Simulation summary

- adsorbate-free Al(111) surface, ordered monolayer of the carboxylic acid C9H18O2 (R-COOH → RCOO* + ½ H2, R = octyl), 3.63 molecules per square nanometre, with 1 in the computational cell: BEEF-vdW on rev-vdW-DF2 geometries (remark: this kind of calculation missed its lab check; such changes were mostly too negative; a thicker slab binds a little more weakly) change in work function on coating -1.43 eV
- adsorbate-free Ir(111) surface, ordered monolayer of the alkyne C10H18 (R-C≡CH → RCC* + ½ H2, R = octyl), 5.24 molecules per square nanometre, with 1 in the computational cell: BEEF-vdW on rev-vdW-DF2 geometries (remark: this kind of calculation missed its lab check; such changes were mostly too negative) change in work function on coating -2.45 eV
- adsorbate-free Pt(111) surface, ordered monolayer of the sulfonic acid C6H6O3S (R-SO3H → RSO3* + ½ H2, R = phenyl), 3.75 molecules per square nanometre, with 1 in the computational cell: BEEF-vdW on rev-vdW-DF2 geometries (remark: this kind of calculation missed its lab check; such changes were mostly too negative; includes a rearrangement of the surface) change in work function on coating -2.51 eV
- adsorbate-free Ag(111) surface, ordered monolayer of the sulfonic acid C18H38O3S (R-SO3H → RSO3* + ½ H2, R = octadecyl), 4.63 molecules per square nanometre, with 1 in the computational cell: BEEF-vdW on rev-vdW-DF2 geometries (remark: this kind of calculation missed its lab check; such changes were mostly too negative) change in work function on coating -0.84 eV